[transition-state theory on HSE06-D3(BJ)//r2SCAN+rVV10] amorphous HfO2 with 6.7×10¹⁴ OH/cm², reaction Mo(PhEt)2 → Mo(PhEt)* + PhEt (Mo(PhEt)2 = bis(ethylbenzene)molybdenum), supercell area 1.19 nm², p_gas = 10 Pa (remark: r2SCAN+rVV10 missed its lab check on sticking probabilities; a lower path may exist; an approximate top, which may be no true saddle; crowded by its periodic images; its electronic state is in doubt; one patch of a glass that a learned potential made; the saddle covers only part of the step; with estimated vibrations): Arrhenius activation energy of the reaction from the adsorbed state (250 °C) = 2.09 eV, log10 of the rate constant of the reaction from the adsorbed state in s⁻¹ (250 °C) = -8.3, log10 of the reverse rate constant in s⁻¹ (250 °C) = 3.6, log10 of the reaction probability per collision (250 °C) = -11.3